Compound	Symmetry	System	Theory	Result
B3 beryllium telluride	-	Pb at the Te position	r2SCAN, against HSE06's band edges	position of the defect's donor level below E_CBM 2.00 eV; acceptor ionisation energy (EA − EV) 1.52 eV; energy separation between the deepest defect level and the nearest band edge 1.18 eV
In2Ba4Te2Se5	P4/mbm	Li at the In position	r2SCAN+rVV10, against HSE06's band edges	position of the defect's donor level below E_CBM 2.41 eV; acceptor ionisation energy (EA − EV) 0.67 eV; energy separation between the deepest defect level and the nearest band edge 0.76 eV
GaCdON	Pca2_1	Cs at the Cd position	r2SCAN, against HSE06's band edges	position of the defect's donor level below E_CBM 1.54 eV; acceptor ionisation energy (EA − EV) 1.30 eV; energy separation between the deepest defect level and the nearest band edge 0.35 eV; peak emission energy Eem of the defect 0.79 eV; classical barrier for nonradiative carrier capture 0.30 eV
CaSi2O5	P-1	Co interstitial defect	r2SCAN, against HSE06's band edges	position of the defect's donor level below E_CBM 2.31 eV; acceptor ionisation energy (EA − EV) 5.59 eV; energy separation between the deepest defect level and the nearest band edge 2.31 eV